Calculated properties

We ran a mean-field microkinetic model on rev-vdW-DF2 (worse than guessing on published processes) on thermal atomic layer deposition of Mo on Mo(110) from MoO2Cl2 and CH3CH2OH, with MoO2Cl2 dosed first (doses: 10 Pa for 2 s then 100 Pa for 10 s, with 5 s purges) (remark: this model missed its lab check; saturation is unsure, as dense layers rebuild the surface; no growth of Mo; that may be false, as this functional puts deposition too far uphill; not yet steady) and found that its net Mo deposition per ALD cycle at 100 °C is 0.00 atoms/nm². We ran a mean-field microkinetic model on rev-vdW-DF2 (worse than guessing on published processes) on thermal ALD of Mo3Si on Si-terminated Mo3Si(110) using MoOCl4 and then SiH3N(CH3)2 (doses: 10 Pa for 2 s then 100 Pa for 10 s, with 5 s purges) (remark: this model missed its lab check; some by-products' volatility is assumed; saturation is unsure, as dense layers rebuild the surface; by-products leave only because the model's crowding weakens their binding; self-limited growth, off the film's composition, with solid C favoured; the amount may depend on the film's assumed reach) and found that its net Mo deposition per ALD cycle at 300 °C is 0.75 atoms/nm², its net Si deposition per ALD cycle at 300 °C is 1.5 atoms/nm², its net Mo deposition per ALD cycle at 400 °C is 4.8 atoms/nm² and its net Si deposition per ALD cycle at 400 °C is 9.6 atoms/nm². When thermal ALD of MoSi2 on Si-terminated tetragonal MoSi2(112) using MoCl5 and then SiH2I2 (doses: 10 Pa for 2 s then 100 Pa for 10 s, with 5 s purges) is calculated with a mean-field microkinetic model on r2SCAN+rVV10//rev-vdW-DF2 (worse than guessing on published processes) (remark: this model missed its lab check; some by-products' volatility is assumed; saturation is unsure, as dense layers rebuild the surface; etching; that may be false, as this functional puts deposition too far uphill; the amount may depend on the film's assumed reach), the net Mo deposition per ALD cycle at 300 °C is -3.5 atoms/nm², the net Si deposition per ALD cycle at 300 °C is -7.1 atoms/nm², the net Mo deposition per ALD cycle at 400 °C is -5.0 atoms/nm² and the net Si deposition per ALD cycle at 400 °C is -10 atoms/nm².